First-principles data

DFT-r2SCAN predicts that an O atom (bonded to 1 Ga and 2 Zn; 3.58 Å from the defect) at interstitial H (charge +1; as a hydroxyl; nearest metals Ga at 2.4 Å, In at 2.6 Å, In at 2.8 Å, Zn at 2.9 Å and Ga at 3.1 Å) in amorphous InGaZnO₄ generated with a cooling rate of 270 K/ps (remark: not checked against measurements; a learned potential made the glass; without the cell's charged background, about 0.2 eV higher per unit of positive charge; with the core hole its sign may differ) has an initial-state contribution to the O 1s binding energy shift from the average over O atoms in the defect-free film of -0.50 eV and a change in the atom's initial-state O 1s binding energy on introducing the defect of 0.03 eV.